Calculated properties

## DB_Si (Ge2Si back-bond configuration) near the Si0.75Ge0.25(001)/SiO2/HfO2 interface (Si0.75Ge0.25 at the in-plane lattice constant of Si), 0.6 Å into the Si0.75Ge0.25 from interface 4, the lower (001) face of Si0.75Ge0.25 against SiO2, total charge +1, reaction: Si-H → H in one of that atom's back bonds
HISS + transition-state theory with a kT/h prefactor results
remark: one path at one site in one model; a carrier stays in the bands, so the reacting atoms have another charge; the same calculation in HSE06 missed its lab check
log10 of the ZPE-corrected forward rate constant in s⁻¹ at 125 °C: -8.3
log10 of the ZPE-corrected forward rate constant in s⁻¹ at 400 °C: 0.6
decadic logarithm of the ZPVE-corrected rate constant of the reverse reaction in s⁻¹ at 125 °C: 9.5
decadic logarithm of the ZPVE-corrected rate constant of the reverse reaction in s⁻¹ at 400 °C: 11.1

## indium(III) phosphide, Be_In-Vac_P complex, charge +2, C3v symmetry, local vibrational mode: the highest of 4 found about its light atoms, 2-fold degenerate
HSE06 at r²SCAN's lattice results
remark: the defect has a further local mode, which wasn't calculated; further local modes may be missing
harmonic wavenumber for a supercell of 64 lattice sites with single-k-point sampling: 570 1/cm

## magnesia, C_O defect, M_tot = 1 μ_B at q = +3, M_tot = 2 μ_B at q = +2, metastable state at q = +3
r²SCAN results
remark: it has rearranged away from the named sites; one charge is never the lowest (negative U); one vibration describes it poorly; such barriers missed their lab check, and real ones can be far lower
classical barrier for hole capture at charge state +2 (configuration-coordinate diagram): 0.29 eV

## hydroxylated monoclinic HfO2(001) surface (7.6 bridging OH/nm²), surface O atom (bonded to 2 Hf, and to Hf of the adsorbate; 0.7 Å below the adsorbate-free surface's top heavy atom; one of 2 alike) beside the adsorbed product of the step O-Hf(NMe2)3* + H2O → O-Hf(NMe2)2(OH)* + HNMe2 (earlier: Hf(NMe2)4 binds at O-H and loses NMe2 as HNMe2), θ = 0.95 nm⁻²
HSE06 ΔSCF on r²SCAN+rVV10 geometries results
remark: its lab check passed, but had no case like this; the product may have lower forms
O 1s core ionization energy (relative to the vacuum level of the surface with no adsorbate, calibrated using one experimental peak): 534.86 eV
O 1s core-level shift with respect to the substrate line: -0.46 eV

## reaction of the OH⁻ anion with Zr(OH)3–OZr(OH)3 (model compound for ZrO2) that cleaves the Zr–O linkage in water, with 4 extra water molecules treated explicitly, 1 mol L⁻¹ etchant, via hydrolysis
ωB97M-V/C-PCM//B3LYP-D4 results
remark: this method missed its lab check; the metal has fewer neighbors than in many solids, so may react far more easily than its film; the metal may hold too few waters; ωB97M-V's barriers on metals are below measured ones; forms with a further bridge, which can be much lower, were left out
Gibbs free energy barrier at 25 °C (largest rise from the reactants or any preceding minimum): 43.8 kJ/mol
log10 of the per-bond transition state theory rate in s⁻¹ at 25 °C in 1 M etchant: 5.1

## hydroxylated (0001) surface of α-quartz SiO2 with 9.7 geminal Si-OH groups per nm², etch step (*O)SiF3 + CH2F2(g) → *OCH2F + SiF4(g) (CH2F2 breaking the last Si-O back bond; once the site has reacted with 1 HF), in-plane cell area of 1.44 nm²
r²SCAN+rVV10 results
change in zero-point energy from isolated reactants to isolated products: 0.02 eV

## ClF3 on the 2×1 Ge(100) surface, each dimer half OH- and half H-terminated, with the OH ends all on one side of the row, molecularly adsorbed at 0.78 per nm²
r²SCAN+rVV10 results
remark: at best metastable, as a reacted form is lower in r2SCAN+rVV10
Q_Bader(adsorbate), net: -0.26 e
ΔE_vac on adsorption: 0.55 eV

## acid hydrolysis of the Ga–As bond in the GaAs cluster model GaCl2(H2O)-AsH2 by aqueous H3O⁺, with 3 extra water molecules treated explicitly, 1 mol L⁻¹ etchant, via hydrolysis
ωB97M-V/C-PCM//B3LYP-D4 results
remark: this method missed its lab check; includes the metal's uptake of water; the metal may hold too few waters
ΔG of INT relative to isolated reactants at 25 °C (bond uncleaved, no new non-water ligand on the metal): 28.0 kJ/mol

## gaseous Ti(OMe)4(OMe2), name: (dimethyl ether)tetramethoxotitanium
ωB97M-V//ωB97X-D3(BJ) results
Ti 3d weight in the excess-electron MO of the relaxed anion: 84 %
O 2p weight in the excess-electron MO of the relaxed anion: 7 %
proportion of the added electron's orbital lying outside the occupied shells of the free atoms at the optimized anion geometry: 5 %
rms radius of the added electron's orbital at the anion equilibrium geometry: 1.2 Å

## non-crystalline In-Zn oxide of metal composition In:Zn = 1:3, O atom (bonded to 2 In and 1 Zn; 1.66 Å from the defect) at interstitial H (charge +1; as a hydroxyl; nearest metals Zn at 2.3 Å, Zn at 2.4 Å, In at 2.7 Å, Zn at 2.9 Å and Zn at 3.2 Å)
LAK on r²SCAN geometries results
remark: such values missed their lab check; a learned potential made the glass; includes a lasting rearrangement of the glass
oxygen-17 quadrupolar coupling C_Q: 2.54 MHz

## non-crystalline In-Ga oxide of metal composition In:Ga = 1:5, O atom (bonded to 3 Ga; 2.97 Å from the defect) at an O vacancy holding one H (charge -1; as H on metal; the missing O was bonded to 3 Ga; nearest metals Ga at 1.6 Å, Ga at 1.8 Å, Ga at 2.5 Å, Ga at 3.4 Å and Ga at 3.6 Å)
r²SCAN results
remark: not checked against measurements; a learned potential made the glass; metals trap two of the electrons, and in HSE06 such forms are almost never as stable as charge +1; without the cell's charged background, about 0.2 eV higher per unit of positive charge; with the core hole its sign may differ
initial-state O 1s core-level binding energy shift relative to the O average in the defect-free film: -0.17 eV
ΔEB(O 1s, initial state) with respect to the same site in the defect-free cell: -0.26 eV

## MgAl2O4 (amorphous), one H2 molecule, at one cell's bottleneck, in a ring of 2 Al, 2 Mg and 4 O atoms, centred 1.18 Å from the nearest atom of the undisturbed glass, closest contact H to Mg 1.86 Å
r²SCAN+rVV10 results
remark: not checked against measurements; a learned potential made the glass; bonds of the glass change
permeation barrier (highest point on the lowest-barrier path through the glass, relative to the free gas): 1.54 eV
migration barrier from the lowest-energy site to the highest saddle point on the most favorable path through the glass: 1.41 eV
zero-point energy (ZPE) correction to the energy barrier for permeation: 0.22 eV

## amorphous Ga-Zn oxide (Ga:Zn = 1:1), O atom (of a hydroxyl; neighbours Ga at 1.89 Å (which has 4 O), Zn at 2.01 Å (4 O), Zn at 2.25 Å (4 O); H at 1.011 Å; 1.01 Å from the defect) at interstitial H (charge +1; as a hydroxyl; nearest metals Ga at 2.3 Å, Zn at 2.4 Å, Zn at 2.5 Å, Ga at 2.7 Å and Ga at 2.8 Å), 1 eV broadening, energy scale calibrated to ZnO's measured peak
r²SCAN with a full core hole results
remark: such values missed their lab check; a learned potential made the glass
oxygen K-edge photoabsorption onset (defined by σ reaching 0.25 Mb): 534.06 eV
center of mass of the O K-edge XAS spectrum between 528 and 548 eV: 539.53 eV
photon energy hν of the single maximum in the O K-edge photoabsorption cross-section: 539.5 eV

## the reaction Ni(dmap)2* → Ni(dmap)* + dmap* on Al-terminated Ni2Al3(10-11), dmap: 1-dimethylamino-2-propoxide
r²SCAN+rVV10//rev-vdW-DF2 results
remark: the same calculation in rev-vdW-DF2 missed its lab check
intrinsic activation energy of the surface step, from the adsorbed reactant: 0.47 eV
Ea,app (from the gas-phase reactant): -5.02 eV

## near-interface V_In in a pseudomorphic In0.5Ga0.5As/InP(001) heterostructure, 2.2 Å into the In0.5Ga0.5As from interface 1, site bonded to 4 As
HSE06 results
remark: one site in one model; one charge is only metastable; the defect moves or rebonds away from this site; not converged with the cell's size; a broken-symmetry spin state; this method missed its lab check
E(0/-1) − EV, with EV of In0.5Ga0.5As: 0.59 eV
(0/-1) charge transition level below the CBM of In0.5Ga0.5As: -0.08 eV
E(0/-1) − EV, with EV of InP: 1.05 eV
(0/-1) charge transition level below the CBM of InP: 0.27 eV

## aqueous oxidation of the Ge-Ge bond of Ge(OGeH3)(GeH3)2-GeH3 (a cluster model of germanium under its native oxide) by peracetic acid, 3 more waters included explicitly, 1 mol dm⁻³ etchant, oxidation proceeds stepwise
B3LYP-D4/C-PCM results
remark: this method missed its lab check; ωB97M-V's barriers for Ge and SiGe are far above those from measured etch rates
Gibbs free energy increase at 25 °C between the two points that define the ωB97M-V barrier: 73.8 kJ/mol

## silicon, In_Si-Ni_i complex, charge 0, spin 1/2, about Cs symmetry, nucleus: Ni with 5 Si at 2.27 to 2.37 Å and 1 In at 2.53 Å, part of the defect and with the most spin
r²SCAN on HSE06 geometries results
remark: transition-metal guests' couplings missed their lab check; much of the isotropic part may be the PAW potential's error; the orbital term is left out, and may be large
isotropic ⁶¹Ni hyperfine interaction: 41.7 MHz

## amorphous In-Ga-Zn-O (In:Ga:Zn = 1:1:2), O atom (neighbours Zn at 1.90 Å (which has 3 O), Ga at 1.90 Å (4 O), Zn at 2.02 Å (4 O); 3.12 Å from the defect) at an O vacancy with one H 3.7 Å away (charge -1; as H on metal; the missing O was bonded to 2 Ga and 1 Zn; the metals nearest to the vacant site are Zn at 1.4 Å, In at 1.9 Å, Zn at 2.3 Å, Ga at 3.0 Å and Zn at 3.3 Å)
r²SCAN results
remark: not checked against measurements; a learned potential made the glass; metals trap two of the electrons, and in HSE06 such forms are almost never as stable as charge +1; without the cell's charged background, about 0.2 eV higher per unit of positive charge; with the core hole its sign may differ
initial-state O 1s core-level binding energy shift relative to the O average in the defect-free film: 0.13 eV
ΔEB(O 1s, initial state) with respect to the same site in the defect-free cell: 0.65 eV

## 4H-silicon carbide (No. 186), Cl_C-Ti_Si complex, 4H polytype, charge +1, spin 1, on the quasi-cubic site of C and the quasi-cubic site of Si, about Cs symmetry, nucleus: Si with 4 C at 1.89 to 1.90 Å and 1 Si at 2.62 Å, 5.75 Å from the atom with the most spin, mean of 2 alike
r²SCAN on HSE06 geometries results
remark: the ground state is unsure; the isotropic part lacks core polarization
²⁹Si isotropic hf coupling (Axx + Ayy + Azz)/3: -7.04 MHz
²⁹Si dipolar hyperfine coupling T (A∥ = a_iso + 2T): -0.83 MHz

## polar orthorhombic (Pca21) Hf0.5Zr0.5O2, clamped to the polar phase's (011) plane at -3% biaxial strain, in its own lowest orientation, one quasi-random Hf16Zr16O64 cell
r²SCAN results
remark: not checked against measurements
relative energy with respect to the ferroelectric Pca2_1 film: 0.0 meV per formula unit

## elementary step CHCHCHC* + * → CCHCHC* + H* on Ir(100)
rev-vdW-DF2 results
TS C···H distance (bond cleavage): 1.42 Å
ν‡ (magnitude of the imaginary frequency, fixed slab): 667 1/cm
total net Bader charge of the adsorbed species in the TS geometry: -0.62 e
ZPE correction to the forward barrier: -0.13 eV

## h-boron nitride (No. 194), O_N-H_i complex, at the measured lattice, charge 0, Cs symmetry, local vibrational mode: the only one, mainly a stretch of B-H
HSE06 results
harmonic vibrational wavenumber: 2676 1/cm

## gaseous Ti(OMe)2, name: dimethoxotitanium
binary-encounter-Bethe (BEB) theory on G0W0 levels//ωB97X-D3(BJ) results
remark: not checked against measurements
Maxwellian-averaged ionization rate coefficient at an electron temperature of 2 eV: 8.4e-16 m³/s
Maxwellian-averaged ionization rate coefficient at an electron temperature of 3 eV: 4.6e-15 m³/s
Maxwellian-averaged ionization rate coefficient at an electron temperature of 5 eV: 2.4e-14 m³/s
Maxwellian-averaged ionization rate coefficient at an electron temperature of 10 eV: 1.1e-13 m³/s

## cobalt monosilicide (No. 198), free-standing 1.75 nm thick (100) film, 32 atomic layers, both surfaces ending in Co/Si, truncated 0.87 Å above the next Co/Si layer, ordered top-side F adsorbate layer, 5.2 × 10¹⁴ atoms/cm²
PBEsol on rescaled r²SCAN geometries results
remark: this method missed its lab check on elements' work functions
electron work function W, mean of the top and bottom sides: 5.33 eV

## HCOOH* → HCO* + OH* on Mo(321) precovered with 7.2 Cl atoms/nm², A = 1.11 nm²
optB88-vdW//rev-vdW-DF2 results
remark: not checked against measurements; the layer rearranges into a higher form than its reference, and a lower one may exist
ΔrE for separately adsorbed species: -1.53 eV

## Si–Si bond cleavage by water in the Si cluster model Si(SiH3)(OH)2-SiH3 in the aqueous phase, 1 extra explicit H2O, pure water, associative mechanism
LC-ωPBE-D3(BJ)/SMD//B3LYP-D4 results
remark: this method missed its lab check; the change with temperature is unreliable
lg(k/s⁻¹) per bond from Eyring theory in pure H2O at 80 °C: -6.9
lg(k/s⁻¹) per bond from Eyring theory in pure H2O at 160 °C: -4.5

## 6-atom Pd cluster on θ-TaN(0001) terminated by one monolayer of NH in the next N positions, putative global minimum, unreacted with the surface
r²SCAN+rVV10 results
remark: this method missed its lab check; a larger cell may hold a lower, longer shape; rests on an intact structure that is metastable against reacting with the surface; the program warned about an electronic state; the slab's magnetism may be an artefact; an idealized termination
fragmentation energy into adsorbed clusters of 4 and 2 atoms: 2.56 eV

## cyclo[CH2CH2CH2CH2CH2] on Sc/Si-terminated (010)-oriented ScSi (axes chosen so that c < a < b)
rev-vdW-DF2 results
remark: this method missed its lab check
adsorption energy E_ads (negative = bound): -0.57 eV
formation energy relative to CH4(g) and H2(g): 2.89 eV

## α-quartz germania (No. 152), Hf_Ge-P_Ge complex, charge 0, spin 1/2, about C1 symmetry, nucleus: Ge with 4 O at 1.73 to 1.75 Å, 3.2 Å from the atom with the most spin
DD-PBE0 on HSE06 geometries results
remark: this charge is never the stable one
⁷³Ge quadrupolar coupling constant: 12.6 MHz
local spin population from Voronoi analysis: 0.014 electrons

## W self-diffusion along the Σ9 (221)[1-10] symmetric tilt grain boundary in bcc W
RPBE results
remark: the same calculation in r2SCAN missed its lab check
Evf of W: 0.75 eV

## unsaturated bond on a Ga atom bonded to three N atoms, close to the interface of SiO2 on GaN(1-100), 0.7 Å into the GaN from interface 2, total charge +1, reaction: Ga-H + H on an anion → bare Ga + H2
HSE06 results
remark: one path at one site in one model; the reactants have a lower arrangement; not checked against measurements
forward barrier height: 0.07 eV
EFS − EIS: -0.23 eV

## niobium monocarbide (No. 225), migration of the Cl interstitial, at the rate-limiting saddle point for three-dimensional migration, Cl adjacent to 4 C and 3 Nb, while at equilibrium Cl replaces one C and pushes it off its site
r²SCAN results
remark: rough, from a coarse k-mesh
defect relaxation volume: 22.7 Å^3